First-principles data

compound, case, functional, remark, result
a 4-atom Sn cluster on Pt(111), lowest heaped or upright form, r2SCAN+rVV10, the program warned about an electronic state, shortest Sn-Sn distance within the cluster 2.91 Å; shortest distance to a surface Pt atom 2.53 Å; net Bader charge on the cluster 2.12 e; net Hirshfeld spin moment on the cluster 0.0 μB; adhesion energy against the free cluster frozen in this shape (positive if bound) 10.72 eV
a 3-atom Sn cluster on monolayer MoSe2, lowest flat-lying form, r2SCAN+rVV10, -, shortest Sn-Sn distance within the cluster 3.00 Å; shortest distance to a surface Se atom 2.71 Å; net Bader charge on the cluster 0.40 e; net Hirshfeld spin moment on the cluster 0.0 μB; adhesion energy against the free cluster frozen in this shape (positive if bound) 1.36 eV